Calculated properties

With harmonic transition-state theory on optB88-vdW//rev-vdW-DF2, we obtain for the CH$_{3}$OH* → CH$_{3}$* + OH* elementary step on ruthenium (10$\bar{1}$5) with 1.2 1,3-cyclohexadiene molecules per square nanometre (1.69 nm² cell, chd: 1,3-cyclohexadiene) (remark: the same calculation in rev-vdW-DF2 missed its lab check on clean surfaces' barriers) a log10 of the forward rate constant in s⁻¹ (200 °C) of -0.7, a log10 of the forward rate constant in s⁻¹ (300 °C) of 1.8, a log10 of the forward rate constant in s⁻¹ (400 °C) of 3.6, a log10 of the backward rate constant in s⁻¹ (300 °C, per site at unit coverages) of -9.5 and a log10 of the reaction probability per collision from the gas (300 °C, if the layer doesn't block it) of -7.4.